DFT results

* monoclinic In2Mg3Se6 in C2/m, temperature: 300: Boltzmann equation in r2SCAN mean κ_lat at T = 300 K obtained by solving the phonon Boltzmann equation with r2SCAN force constants 1.18 W m-1 K-1, worst-direction phonon thermal conductivity kph at 300 K (Boltzmann transport, r2SCAN) 1.03 W m-1 K-1, κL,max/κL,min at 300 K (r2SCAN, BTE) 1.33, mode-averaged phonon linewidth normalized by frequency at 300 K with the r2SCAN meta-GGA 6.6 %, r2SCAN coherence fraction κC/(κP + κC) at 300 K 27.19 %
* trigonal Rh2La4Br3 in P-3m1: Boltzmann equation in r2SCAN+D4 (remark: without scattering by electrons; metallic, and in good metals electrons carry most of the heat; the lattice part leaves out scattering by electrons, so may be too high) mean κ_lat at T = 300 K obtained by solving the phonon Boltzmann equation with r2SCAN force constants 1.76 W m-1 K-1, lattice thermal conductivity along the least conductive direction at 300 K (dispersion-corrected r2SCAN) 0.321 W m-1 K-1, κL,max/κL,min at 300 K (r2SCAN, BTE) 7.73
* InGa3O6 in R3, temperature: 300: Boltzmann equation in r2SCAN mean κ_lat at T = 300 K obtained by solving the phonon Boltzmann equation with r2SCAN force constants 9.24 W m-1 K-1, worst-direction phonon thermal conductivity kph at 300 K (Boltzmann transport, r2SCAN) 9.04 W m-1 K-1, κL,max/κL,min at 300 K (r2SCAN, BTE) 1.07, r2SCAN Boltzmann-equation mean phonon linewidth relative to frequency at 300 K 2.21 %, fractional contribution of intermode tunnelling to κph at T = 300 K from the phonon Boltzmann equation in r2SCAN 4.91 %
* rhombohedral InGeS3 in R-3, temperature: 300: Boltzmann equation in r2SCAN+rVV10 (remark: relaxed again to a c axis 10% shorter than its try's) mean κ_lat at T = 300 K obtained by solving the phonon Boltzmann equation with r2SCAN force constants 5.54 W m-1 K-1, smallest principal value of the lattice thermal conductivity tensor at 300 K calculated with the r²SCAN functional 1.81 W m-1 K-1, κL,max/κL,min at 300 K (r2SCAN, BTE) 4.09, r2SCAN Boltzmann-equation mean phonon linewidth relative to frequency at 300 K 1.91 %, fractional contribution of intermode tunnelling to κph at T = 300 K from the phonon Boltzmann equation in r2SCAN 2.94 %
* triclinic MoLuO4 in P-1, temperature: 300: Boltzmann equation in r2SCAN mean κ_lat at T = 300 K obtained by solving the phonon Boltzmann equation with r2SCAN force constants 7.77 W m-1 K-1, smallest principal value of the lattice thermal conductivity tensor at 300 K calculated with the r²SCAN functional 5.58 W m-1 K-1, κL,max/κL,min at 300 K (r2SCAN, BTE) 1.76, r2SCAN Boltzmann-equation mean phonon linewidth relative to frequency at 300 K 1.60 %, fractional contribution of intermode tunnelling to κph at T = 300 K from the phonon Boltzmann equation in r2SCAN 3.18 %
* trigonal ordered Ge0.5Si0.5O2 in P3121, temperature: 300: Boltzmann equation in r2SCAN mean κ_lat at T = 300 K obtained by solving the phonon Boltzmann equation with r2SCAN force constants 6.27 W m-1 K-1, smallest principal value of the lattice thermal conductivity tensor at 300 K calculated with the r²SCAN functional 4.78 W m-1 K-1, r2SCAN anisotropy ratio (max/min) of the lattice thermal conductivity κL at 300 K 1.93, mode-averaged phonon linewidth normalized by frequency at 300 K with the r2SCAN meta-GGA 1.5 %, fractional contribution of intermode tunnelling to κph at T = 300 K from the phonon Boltzmann equation in r2SCAN 5.83 %
* monoclinic HgCuAgSiS4 in Pc, temperature: 300: Boltzmann equation in r2SCAN+rVV10 mean κ_lat at T = 300 K obtained by solving the phonon Boltzmann equation with r2SCAN force constants 0.60 W m-1 K-1, lattice thermal conductivity along the least conductive direction at 300 K (dispersion-corrected r2SCAN) 0.57 W m-1 K-1, lattice thermal conductivity anisotropy κ_max/κ_min at 300 K (dispersion-corrected r2SCAN) 1.13, r2SCAN+vdW average phonon linewidth-to-frequency ratio at 300 K 5.0 %, fractional contribution of intermode tunnelling to κph at T = 300 K from the phonon Boltzmann equation in r2SCAN 22.50 %
* monoclinic Zn2V2O7 (zinc pyrovanadate) in P21/c, temperature: 300, grain: 50: Boltzmann equation in r2SCAN mean κ_lat at T = 300 K obtained by solving the phonon Boltzmann equation with r2SCAN force constants 3.15 W m-1 K-1, worst-direction phonon thermal conductivity kph at 300 K (Boltzmann transport, r2SCAN) 2.56 W m-1 K-1, κL,max/κL,min at 300 K (r2SCAN, BTE) 1.37, r2SCAN Boltzmann-equation mean phonon linewidth relative to frequency at 300 K 3.19 %, fractional contribution of intermode tunnelling to κph at T = 300 K from the phonon Boltzmann equation in r2SCAN 19.83 %, r²SCAN κl,avg at T = 300 K and grain size d = 50 nm 2 W m-1 K-1